Computed values

added W atom in a-In2O3, for q = +6, averaged over cells with only the lowest-energy site of each counted / DFT-r2SCAN (remark: this method missed its lab check; a learned potential made the glass) / nearest-neighbour distance from W 1.77 angstrom